Calculated properties

interstitial F at the coincidence interface of Si-terminated CoSi2(111) with N-terminated wurtzite AlN(000-1), most stable interstitial configuration, interfacial area of 1.10 nm² per solute, 9:13 surface-cell matching, rotated 13.9°, strains of 0.7% and 0.7% applied to AlN by DFT (r2SCAN) (remark: not checked against measurements; an idealized interface, with no sites tried inside the AlN) -> segregation energy from its most stable form, which pushes one Co off its site into an interstice, in bulk CoSi2 (negative if bound) -1.85 eV